Simulation summary

[r²SCAN] GaAuSiF6 (space group No. 1): largest local moment = 0.07 Bohr magnetons, μ0M = 0.00 T, Fermi-level spin polarization magnitude = 43 %